DFT results

compound  space group  method  cell volume per atom [Å³/atom]
potassium lithium titanium selenide K$_2$Li$_2$TiSe$_4$  C222  PBEsol  26.2